DFT results

According to optB86b-vdW, A15 V3Ir (remark: doubtful) has a density of states within about 0.2 eV of the Fermi level of 0.742 states/eV per atom.
At the DFT-LDA level, rocksalt nickel oxide (+1.6% biaxial strain in the (001) plane) (remark: not the ground state) shows a density of states within about 0.2 eV of the Fermi level of 0.914 states/eV per atom, a mean Fermi velocity of 4.185 10⁵ m/s and a largest spin moment on one atom of 0.000 μB. As measured, unstrained NiO (rock salt, Fm-3m) has an ordered moment of 2 μB (for Ni).
At the HSE level, NbAg5 [#123] (on the lattice of ZrAg5) shows a density of states within about 0.2 eV of the Fermi level of 0.487 states/eV per atom.
According to r²SCAN+rVV10, ScMn2In4 [#139] has a density of states within about 0.2 eV of the Fermi level of 0.601 states/eV per atom, a spin polarisation near the Fermi level of -20.05 % and a largest spin moment on one atom of 3.853 μB.
At the WC level, Mn2FePtPd2 [#99] (on the lattice of Mn2FePtNi2) shows a density of states within about 0.2 eV of the Fermi level of 0.901 states/eV per atom, a spin polarisation near the Fermi level of -14.15 % and a largest spin moment on one atom of 3.356 μB.
At the r²SCAN+rVV10 level, CoRu7 [#225] (on the lattice of CoNi7) shows a density of states within about 0.2 eV of the Fermi level of 0.663 states/eV per atom and a largest spin moment on one atom of 0.000 μB.
At the EV93 level, InGa3N3As [#160] (remark: doubtful) shows a density of states within about 0.2 eV of the Fermi level of 0.149 states/eV per atom.
At the WC level, Fe2CrMn [#225] (remark: doubtful) shows a density of states within about 0.2 eV of the Fermi level of 1.050 states/eV per atom, a mean Fermi velocity of 2.277 10⁵ m/s, a spin polarisation near the Fermi level of 29.21 % and a largest spin moment on one atom of 2.363 μB.
At the GGA-PBEsol level, Pt5NiPdSi2 [#119] (+1% biaxial strain in the (001) plane, other dimensions held) shows a density of states within about 0.2 eV of the Fermi level of 0.689 states/eV per atom, an energy relative to the unstrained cell of 4.319 meV/atom and a mean in-plane stress, positive in tension of 4.265 GPa.
At the DFT-LDA level, PbSiGe2 [#25] (+1.5% biaxial strain in the (001) plane, other dimensions held) shows a density of states within about 0.2 eV of the Fermi level of 0.142 states/eV per atom.
According to vdW-DF2, FeCo2Ga3 [P4/mmm] (remark: doubtful: the cell isn't fully relaxed) has a density of states within about 0.2 eV of the Fermi level of 0.827 states/eV per atom, a spin polarisation near the Fermi level of -45.84 % and a largest spin moment on one atom of 1.434 μB.
At the GGA-PBEsol level, HfTaC2 [#166] (-1% biaxial strain in the (10-10) plane) shows a density of states within about 0.2 eV of the Fermi level of 0.274 states/eV per atom, a mean Fermi velocity of 7.445 10⁵ m/s, an energy relative to the unstrained cell of 4.770 meV/atom and a mean in-plane stress, positive in tension of -6.690 GPa.
According to r²SCAN, Mo2WAl [#123] has a density of states within about 0.2 eV of the Fermi level of 0.832 states/eV per atom, a mean Fermi velocity of 3.505 10⁵ m/s, a shear modulus (Hill average) of 85.87 GPa, a Young's modulus (Hill average) of 229.7 GPa, an elastic constant C11 of 313.8 GPa and an elastic constant C12 of 193.5 GPa.
At the HISS level, V4TaC5 [#87] shows a density of states within about 0.2 eV of the Fermi level of 0.397 states/eV per atom.
At the TPSS level, TaIr3Al2 [#123] (at 20 GPa) shows a density of states within about 0.2 eV of the Fermi level of 0.247 states/eV per atom.
According to DFT-LDA, Fe5GaSi2 [#139] has a density of states within about 0.2 eV of the Fermi level of 0.460 states/eV per atom, a spin polarisation near the Fermi level of 15.12 %, a shear modulus (Hill average) of 149.5 GPa, a Young's modulus (Hill average) of 378.7 GPa, an elastic constant C11 of 424.4 GPa and an elastic constant C12 of 198.8 GPa.
According to GGA-PBEsol, Zr2IrRh3 [#166] has a density of states within about 0.2 eV of the Fermi level of 1.029 states/eV per atom.
According to MS-B86bl, TaPt7 [#225] has a density of states within about 0.2 eV of the Fermi level of 0.925 states/eV per atom.
At the vdW-DF2 level, YPd5Al4 [#123] (+0.75% uniaxial strain along [100]) (remark: doubtful) shows a density of states within about 0.2 eV of the Fermi level of 0.394 states/eV per atom.
At the DFT-LDA level, AuAg6 [R-3m] (at 5 GPa) shows a density of states within about 0.2 eV of the Fermi level of 0.271 states/eV per atom.
At the r²SCAN level, NiRu [#221] shows a density of states within about 0.2 eV of the Fermi level of 1.078 states/eV per atom and a mean Fermi velocity of 4.600 10⁵ m/s.
At the GGA-PBEsol level, PdAu3Sn6 [#156] (remark: doubtful: the average over energy may be far from the value at the Fermi level itself, and can even change the other way) shows a density of states within about 0.2 eV of the Fermi level of 0.414 states/eV per atom.
At the DFT-LDA level, TiNiCu2 [#11] shows a density of states within about 0.2 eV of the Fermi level of 0.700 states/eV per atom.
According to rVV10, Hf2FeN [#194] has a density of states within about 0.2 eV of the Fermi level of 0.427 states/eV per atom, a spin polarisation near the Fermi level of 5.56 % and a largest spin moment on one atom of 1.271 μB.
At the r²SCAN+rVV10 level, TaB [Cmcm] (+1% biaxial strain in the (001) plane) shows a density of states within about 0.2 eV of the Fermi level of 0.204 states/eV per atom and a mean Fermi velocity of 6.828 10⁵ m/s.
At the r²SCAN level, TiTa2Cu [#99] shows a density of states within about 0.2 eV of the Fermi level of 0.934 states/eV per atom and a mean Fermi velocity of 3.685 10⁵ m/s.
At the GGA-PBEsol level, rocksalt cadmium telluride (+0.8% uniaxial strain along [001]) shows a density of states within about 0.2 eV of the Fermi level of 0.461 states/eV per atom, a mean Fermi velocity of 5.970 10⁵ m/s, an energy relative to the unstrained cell of 0.366 meV/atom and a uniaxial stress, positive in tension of 0.623 GPa.
According to r²SCAN, Hf3InP [#63] (+1.6% uniaxial strain along [010]) has a density of states within about 0.2 eV of the Fermi level of 0.639 states/eV per atom.
According to GGA-PBEsol, Mg4CuPdGe2 [#187] (+2% uniaxial strain along [1-100]) has a density of states within about 0.2 eV of the Fermi level of 0.351 states/eV per atom, an energy relative to the unstrained cell of 1.159 meV/atom and a uniaxial stress, positive in tension of 1.205 GPa.
According to MN12-SX, MoRh [#123] (-0.8% biaxial strain in the (001) plane) has a density of states within about 0.2 eV of the Fermi level of 0.362 states/eV per atom and a mean Fermi velocity of 10.06 10⁵ m/s.
At the LDA (VWN) level, MgTaNi2 [P4/mmm] shows a density of states within about 0.2 eV of the Fermi level of 0.580 states/eV per atom and a mean Fermi velocity of 3.809 10⁵ m/s.
At the WC level, Cd4SnSe2Te3 [#166] (on the lattice of Pb4SnSe2Te3) (remark: doubtful) shows a density of states within about 0.2 eV of the Fermi level of 0.336 states/eV per atom.